We ran r2SCAN on Sc4MoN4 (space group I4/mmm, tetragonal) and found that its density is 5.03 g/cm³, its energy above competing phases is 560 meV/atom, its cohesive energy is 5.92 eV/atom and its states at Fermi level is 0.14 per eV per atom.

We ran r2SCAN on Cu2PtGe (space group Pmmn, orthorhombic) (spin-paired calculation) and found that its density is 12.30 g/cm³, its cohesive energy is 4.50 eV/atom and its states at Fermi level is 0.343 per eV per atom.